DFT results

Compound; System; Method; Remark; Activation energy relative to the separately adsorbed reactants [eV]
reaction Ru(dmbd)(CO)3* + O* → Ru(CH3C(CH2)C(CH2)CH2)(CO)3* + OH* on Ru(10-15); dmbd: 2,3-dimethylbutadiene; optB88-vdW//rev-vdW-DF2; the same calculation in rev-vdW-DF2 missed its lab check; 1.71
reaction Mo((CH3)3CN)2Cl* + Al(CH3)3Cl* → Mo((CH3)3CN)2(CH3)Cl* + Al(CH3)2Cl* on Mo(110); -; rev-vdW-DF2; "this method missed its lab check; a pose with a barely broken bond is lower; the path may rise further; a lower minimum lies just before the saddle; only an estimate, as no saddle converged; further bonds break past the saddle"; 0.40
C2H5* + O* → CH3CH* + OH* on Ir(100); -; RPBE//rev-vdW-DF2; -; 0.73